Computed values

[r2SCAN] Ca7NbSi4O17F (Pc, No. 7), (010) slab, outermost layer a half-occupied layer of O, subsurface O, 2 O (out of 3 O), a half-occupied layer of O and Si, from the bulk band edges: E_vac − E_VBM = 8.19 eV
[HSE06] disilicon dinitride oxide (Cmc2_1, No. 36), defect pair of H at an interstitial site and a F substitutional on O (remark: the host may rearrange around F_O–H_i(0)): magnetic moment (q = 0) = 0 μ_B
[r²SCAN+rVV10 with HSE06 band edges] ilmenite-type TiSnO3 (R-3, No. 148), O self-interstitial (remark: further charges may be stable): (0/2-) transition level above the valence band = 0.87 eV, (0/2-) transition level below the conduction band = 1.02 eV
[HSE06] Rb2PtCl6 (Fm-3m), Pt vacancy: (-/2-) double acceptor level above the valence band = 2.77 eV, (-/2-) double acceptor level below the conduction band = 0.39 eV
[HSE06] m-hafnia, defect pair of N at an interstitial site and a Sn substitutional on Hf (remark: Sn_Hf–N_i(+5) may not be converged; N_i can rearrange into a lower defect): pairing energy (positive means attraction) for (Sn_Hf–N_i)^5+ formed from Sn_Hf^+ + N_i^3+ + h⁺ = 0.67 eV
[r²SCAN+rVV10] stannite Cu2ZnSiTe4 (I-42m): energy above the convex hull = 11 meV/atom, cohesive energy of the solid = 3.30 eV per atom, theoretical density = 5.80 g/cc, E_form (SOC) = -0.197 eV per atom; vs experimental value: density = 5.77 g/cm³ (stannite, 300 K, X-ray)
[r2SCAN] Cu7Ag (P4/mmm), (101) surface, ending in Cu over Cu, Cu and Ag: work function Φ = 4.44 eV
[r²SCAN with HSE06 band edges] MgSeO4 (Cmcm), S on O's site, site 8f at 0 0.24 0.04: N_unpaired (q = +2) = 0.00, N_unpaired (q = +1) = 1, N_unpaired (q = 0) = 0.00
[r²SCAN with HSE06 band edges] KH (Fm-3m), interstitial K, in equilibrium with the phases into which the crystal would decompose: E_form (E_F at midgap) = 1.15 eV
[r²SCAN+rVV10] PaOSeI (R3m, No. 160): out-of-plane distance between a layer's outermost nuclei = 4.25 Å, layer strain upon isolation from the bulk = 0.0 %, center-to-center distance between adjacent layers in the bulk = 7.45 Å, shortest interatomic distance between layers = 3.90 Å
[HSE06] Aurivillius-phase strontium bismuth tantalate (Cmc2_1, No. 36), (110) slab, outermost layer O, subsurface BiO and TaO, from the bulk band edges: CBM depth below vacuum = 3.66 eV; vs experimental value: SrBi2Ta2O9 (Cmc21): electron affinity = 3.4 eV (film, XPS)
[r2SCAN] chalcopyrite-type BeSiP2, (101) slab, outermost layer a half-occupied layer of P, subsurface Be: empty surface state depth below E_C = 0.38 eV, tensile surface stress τ averaged over in-plane directions = 3.3 N/m